1. zinc-blende GaAs [F-43m], +0.75% biaxial strain in the (110) plane: MACE-MPA-0 (machine-learned potential) lowest zone-centre optic mode frequency (negative when imaginary) 242.8 cm^-1